Calculated properties

RhB (space group P6_3/mmc) by PET-OMAD-S (machine-learned potential) (remark: without LO-TO splitting) => highest zone-center phonon 572 cm-1
Na2GeTeO6 (space group R-3) by HSE06 hybrid DFT (remark: without LO-TO splitting) => highest zone-center phonon 865 cm-1
W (space group Pm-3n) by r2SCAN meta-GGA (remark: without LO-TO splitting) => highest zone-center phonon 249 cm-1
Mg2Zn2STe3 (space group Pmm2) by PBEsol0+SOC (remark: without LO-TO splitting) => highest zone-center phonon 344 cm-1
InGa3As2Sb2 (space group Amm2) by DFT (PBEsol) (remark: without LO-TO splitting) => highest zone-center phonon 228 cm-1
Cu3Sn (space group P6_3/mmc), +3% biaxial strain in the (11-20) plane by PET-MAD-S 1.6 (machine-learned potential) (remark: without LO-TO splitting) => highest zone-center phonon 206 cm-1
CrMn2Pt (space group P4/mmm) by r2SCAN meta-GGA (remark: doubtful: it relaxed to a cell whose proportions differ from the given one's by over 8%; without LO-TO splitting) => highest zone-center phonon 277 cm-1
HfSe2 (space group Pnma) by HSE06 hybrid DFT (remark: without LO-TO splitting) => highest zone-center phonon 226 cm-1